Simulation summary

TaZn2 [Fd-3m, #227] / r2SCAN meta-GGA / heat of formation: -0.16 eV/atom
Sn3Te2Se [Pnma, #62] / r2SCAN+rVV10 / bulk modulus B_0: 27 GPa